According to r2SCAN+rVV10, monoclinic C$_{10}$H$_{12}$BN$_{3}$O$_{2}$ (space group Pc, #7) has a mean Bader charge on carbon atoms of 0.16 e, a mean Bader charge on hydrogen atoms of 0.18 e, a mean Bader charge on boron atoms of 2.26 e, a mean Bader charge on oxygen atoms of -1.35 e and a mean Bader charge on nitrogen atoms of -1.10 e.